Calculated properties

Crystal; Symmetry; Case; Method; Remark; Result
Y2CoZn(110) surface; P4/mmm, tetragonal; slab thickness = 9.6 Å; HSEsol; -; "DOS within ~0.2 eV of E_F 0.564 states/eV per atom; spin polarization near the Fermi level -1.93 %; largest atomic spin magnetic moment 1.723 μ_B"
CuZrF6(100) surface; C2/m, monoclinic; slab thickness = 8.6 Å; PBEsol+U; -; net magnetization 0.12 μ_B/atom
Cd4TeSe2S; Cm, monoclinic; -; DFT (r2SCAN); -; electron band mass 0.10 m0
In7GaAs5Sb3; R3m, rhombohedral; -; PBE0; -; "computed widest band gap in the vicinity of the Fermi level 0.462 eV; computed ε(lowest unoccupied) − ε(highest occupied) 0.462 eV"
Sr4AgPtPd6Al8; I-42m, tetragonal; -; DFT (r2SCAN); -; "calculated density 6.176 g/cc; average nearest-neighbor distance 2.696 Å; average nearest-neighbor distance around Pt (CN = 4) 2.480 Å; average nearest-neighbor distance around Ag (CN = 4) 2.628 Å"
SnGe4; I41/a; (110) surface, 9.8 Å film, hydrogen-capped; DFT (r2SCAN); -; E_vac − E_CBM 3.40 eV
Rb2LiCrI6(10-10) surface; P-3m1, trigonal; slab thickness = 6.8 Å; DFT (r2SCAN); -; largest atomic spin magnetic moment 3.199 μ_B
Ba3PAs; Cmmm; -; hybrid DFT (HSE06); -; "computed widest band gap in the vicinity of the Fermi level 0.593 eV; computed ε(lowest unoccupied) − ε(highest occupied) 0.593 eV"
Cs2Rb2Na8As3P; Fmm2, orthorhombic; -; SevenNet-0 (machine-learned potential); doubtful: it relaxed to a cell whose proportions differ from the given one's by over 8%; "G_Hill 7.95 GPa; VRH Young's modulus 19.56 GPa; highest zone-center phonon frequency of the computed cell 195.2 1/cm; mixing enthalpy with respect to Pmm2 CsRbNa4As2 and Pmm2 CsRbNa4P2 0.592 meV per atom; polycrystalline Poisson's ratio ν (Hill average) 0.231; polycrystalline longitudinal elastic wave velocity v_l 2.918 km s⁻¹"
Ag2Cu3(100) surface; P4/mmm, tetragonal; slab thickness = 4.2 Å; PET-OMAD-S (machine-learned potential); -; surface formation energy 1.58 J/m²
CuCo2As2O8; P-1, triclinic; P_As, site fraction 1/8; hybrid DFT (HSE06); doubtful: it includes the strain energy of another functional's geometry; substitutional energy -3.86 eV
Ga4Te5Se; P1, triclinic; -; DFT (r2SCAN); -; electron band mass 0.27 m0
NaRhS2(11-20) surface; P-3m1, trigonal; slab thickness = 7.2 Å; MACE-MPA-0 (machine-learned potential); -; surface formation energy 0.80 J/m²
HfNb2Ti3C6; C2/m, monoclinic; neutral Ti_Nb, supercell of 36 atoms; hybrid DFT (HSE06); -; DOS within ~0.4 eV of E_F 0.194 states/eV per atom
Mg4IrPtSn2; P-6m2, hexagonal; Mn_Ir, site fraction 1/4; DFT (LDA); doubtful; total spin magnetic moment of the cell 2.021 μ_B
Ca2Ga7Ge; P-4m2, tetragonal; neutral V_Ga (site 2 of 5), supercell size: 30 atoms, reference: pure elements; hybrid DFT (HSE06); doubtful: it includes the strain energy of another functional's geometry; energy of formation 0.46 eV